{"formula": "Th2Ir2In intermetallic", "sg": "P4/mbm", "case": "(201) facet", "xc": "RPBE", "RPBE adsorption energy of O [eV]": -1.71}
{"formula": "NaHf4P5", "sg": "R-3m", "case": "(0001) surface", "xc": "RPBE", "RPBE adsorption energy of O [eV]": 0.05}
{"formula": "Pd5GeTe2 (001) surface", "sg": "I4/mmm", "xc": "RPBE", "RPBE adsorption energy of O [eV]": 2.37, "OOH adsorption energy (RPBE) [eV]": 4.39, "RPBE-calculated ΔE_ads(O) − ΔE_ads(OOH) [eV]": -2.02}
{"formula": "rhodium lead telluride (Rh2PbTe)", "sg": "P-6m2", "case": "(10-10) facet", "xc": "RPBE", "RPBE adsorption energy of O [eV]": 1.44, "OH adsorption energy (RPBE) [eV]": 0.51, "RPBE-calculated ΔE_ads(O) − ΔE_ads(OH) [eV]": 0.93}
{"formula": "Au2Bi intermetallic", "sg": "Fd-3m", "case": "(111) facet", "xc": "RPBE", "RPBE adsorption energy of O [eV]": 1.35, "OH adsorption energy (RPBE) [eV]": 0.53, "RPBE-calculated ΔE_ads(O) − ΔE_ads(OH) [eV]": 0.82}
{"formula": "RhSn4 intermetallic", "sg": "Ccce", "case": "(010) facet", "xc": "RPBE", "RPBE adsorption energy of O [eV]": 0.91, "CO adsorption energy (RPBE) [eV]": -0.01, "RPBE-calculated ΔE_ads(O) − ΔE_ads(CO) [eV]": 0.92}
{"formula": "bismuth rhodium telluride (BiRhTe)", "sg": "P2_1/c", "case": "(100) facet", "xc": "RPBE", "RPBE adsorption energy of O [eV]": 1.90}
{"formula": "PdPtSi", "sg": "C2/m", "case": "(001) surface", "xc": "RPBE", "RPBE adsorption energy of O [eV]": 0.89, "CO adsorption energy (RPBE) [eV]": -0.61, "RPBE-calculated ΔE_ads(O) − ΔE_ads(CO) [eV]": 1.50}
{"formula": "RhPb2 intermetallic", "sg": "I4/mcm", "case": "(110) facet", "xc": "RPBE", "RPBE adsorption energy of O [eV]": 1.01, "CO adsorption energy (RPBE) [eV]": -0.97, "RPBE-calculated ΔE_ads(O) − ΔE_ads(CO) [eV]": 1.98}
{"formula": "Ti5Mn10Al27Pb5 intermetallic", "sg": "P4mm", "case": "(001) facet", "xc": "RPBE", "RPBE adsorption energy of O [eV]": -0.34, "RPBE adsorption energy of Cl [eV]": -0.67, "oxygen adsorption energy minus chlorine adsorption energy calculated with the RPBE functional [eV]": 0.33}
{"formula": "RhGeTe", "sg": "Pbca", "case": "(001) surface", "xc": "RPBE", "RPBE adsorption energy of O [eV]": 1.27, "CO adsorption energy (RPBE) [eV]": -1.14, "RPBE-calculated ΔE_ads(O) − ΔE_ads(CO) [eV]": 2.41}
{"formula": "hexagonal W2N3 (0001) surface", "xc": "RPBE", "RPBE adsorption energy of O [eV]": 0.13}
{"formula": "MgTiW3N6", "sg": "P-31m", "case": "(0001) surface", "xc": "RPBE", "RPBE adsorption energy of O [eV]": -0.11}
{"formula": "Pt17Ag8Ge3", "sg": "R32", "case": "(0001) surface", "xc": "RPBE", "RPBE adsorption energy of O [eV]": 2.50, "OOH adsorption energy (RPBE) [eV]": 4.37, "RPBE-calculated ΔE_ads(O) − ΔE_ads(OOH) [eV]": -1.88}